DFT results

With RPA@r2SCAN, we obtain for AsSeCl (space group P3m1, #156) (remark: doubtful: it includes the strain energy of another functional's geometry) a ΔE_f of -0.38 eV per atom. Calculations on Cs2RbInF4 (space group P2/m, #10) with PBEsol+D3(BJ) yield a ΔE_f of -2.41 eV per atom. Calculations on ordered Cs0.5K1.5AuSb (space group Pm, #6) with r²SCAN yield a ΔE_f of -0.61 eV per atom. Calculations on ordered V2Ga0.5Al0.5N (space group P-6m2, #187) with HSE06 yield a ΔE_f of -0.84 eV per atom. Calculations on IrCu3 (space group Pmmm, #47) with OFR2 yield a ΔE_f of 0.12 eV per atom. Calculations on Ga2AlSbAs2 (space group C222) with PBEsol yield a ΔE_f of 0.00 eV per atom. With MS2, we obtain for YHfPt4Ga2 (space group P-6m2, #187) (remark: doubtful: it includes the strain energy of another functional's geometry) a ΔE_f of -1.03 eV per atom. With PBEsol, we obtain for Zr2S (space group P-3m1, #164) a ΔE_f of -1.19 eV per atom. With HSE06, we obtain for TiNb2C2 (space group Immm, #71) a ΔE_f of -0.77 eV per atom. With r²SCAN, we obtain for ordered CdSe0.6Te0.4 (space group Imm2, #44) a ΔE_f of -0.67 eV per atom. Calculations on ordered Al0.25In0.25Ga0.5OF (space group Amm2, #38) with vdW-DF2 yield a ΔE_f of -2.49 eV per atom. Calculations on CdHg2Zn2Se5 (space group I-4m2) with PET-OMat-S (machine-learned potential) yield a ΔE_f of -0.47 eV per atom. With PBEsol, we obtain for Ga5AlN2Sb4 (space group P3m1) a ΔE_f of 0.17 eV per atom. With SevenNet-l3i5 (machine-learned potential), we obtain for L12 CrCo3 a ΔE_f of -0.01 eV per atom. Calculations on ordered In0.5Ga0.5P0.5Sb0.5 (space group Pmn21, #31) with r2SCAN+rVV10+SOC (remark: doubtful: it includes the strain energy of another functional's geometry) yield a ΔE_f of -0.24 eV per atom. With r²SCAN, we obtain for HfZrRh2As2 (space group P-4m2) a ΔE_f of -1.12 eV per atom.